First-principles data

* Al(OH)F2 [P1]: DFT (r2SCAN) shear elastic modulus 72 GPa, modulus of elasticity in tension 157 GPa
* Br4Na2Pb [No. 227]: r2SCAN+rVV10 net magnetization 0.0 μB/atom
* C6CrCs2LiN6 [No. 225]: DFT (r2SCAN) net magnetization 0.0 μB/atom
* FeMnSe2 [No. 115]: DFT (r2SCAN) volumetric mass density 4.73 g/cc, decomposition energy (negative if stable) 84 meV per atom, E_coh 3.83 eV/atom